SiPH6I [Cm, #8] | r²SCAN+D4 | calculated VBM–CBM gap 4.73 eV